Simulation summary

- wolframite-type ScNbO4 in P2/c: an optimally tuned hybrid (PBE-based) optimally tuned short-range exact-exchange fraction 23.1 %, second central moment of the Wannier function used in the tuning procedure 1.11 Å²
- VAgAl in P4/nmm: PBEsol magnetic moment 0.0 μB per atom
- 1:2 ordered perovskite barium magnesium tantalum oxide: r2SCAN bulk modulus K 146 GPa
- GdSiBr in P-3m1: r2SCAN+rVV10 barrier height for layer gliding 1.27 meV/Å², barrier height for layer gliding (at the higher-barrier gap where there are two) 1.27 meV/Å²
- NiPt4 in I4/m: r2SCAN density 19.16 g/cm³, energy relative to competing phases 34 meV atom⁻¹, E_coh per atom 5.53 eV/atom, electronic DOS g(E_F) 1.19 per eV per atom
- AlSb in F-43m: r2SCAN+rVV10 density 4.23 g/cm³, E_coh per atom 3.51 eV/atom; vs observed: density = 4.26 g/cm³ (300 K), cohesive energy = 3.3 eV per atom (zincblende)
- LuWO4 in P2/c: r2SCANh magnetic moment 0.0 μB per atom
- K2Hf3Se6 in P-31m: r2SCAN density 6.02 g/cm³, energy relative to competing phases 15 meV atom⁻¹, E_coh per atom 4.82 eV/atom, electronic DOS g(E_F) 0.36 per eV per atom